Calculated properties

According to r2SCAN on HSE06 geometries, Fe on Si's site in α-quartz SiO2 in P3221 (charge 0, spin 2, about C2 symmetry, nucleus: O with 2 Si at 1.61 Å, 4.03 Å from the atom with the most spin, mean of 2 alike) (remark: in a test radical the isotropic part was over 25% off the all-electron value) has a ¹⁷O A_iso of -0.52 MHz and an electron–nuclear dipolar coupling constant T for ¹⁷O (A∥ = A_iso + 2T) of -0.48 MHz.
At the DD-PBE0 on HSE06 geometries level, N on O's site next to N on O's site in monoclinic HfO2 in P21/c (charge -1, spin 1/2, on the O site with 4 Hf at a mean 2.20 Å and the O site with 4 Hf at a mean 2.20 Å, about Ci symmetry, nucleus: O with 4 Hf at 2.14 to 2.26 Å, 2.78 Å from the atom with the most spin, mean of 2 alike) (remark: this charge is never the stable one) shows a ¹⁷O A_iso of -4.21 MHz, an electron–nuclear dipolar coupling constant T for ¹⁷O (A∥ = A_iso + 2T) of -2.73 MHz and a Voronoi spin population of the atom of 0.016 electrons.